Calculated properties

## reduced-density amorphous InGaZnO4 (ρ = 4.75 g cm⁻³), Ga atom (bonded to 4 O; 3.64 Å from the defect) at an O vacancy holding one H (charge -1; as H on metal; the missing O was bonded to 2 In and 1 Zn; nearest metals In at 2.1 Å, In at 2.1 Å, Zn at 2.2 Å, Zn at 2.7 Å and Zn at 3.6 Å)
LAK on r²SCAN geometries results
remark: such values missed their lab check; a learned potential made the glass; metals trap two of the electrons, and in HSE06 such forms are almost never as stable as charge +1
⁷¹Ga NMR quadrupolar coupling parameter C_Q: 16.1 MHz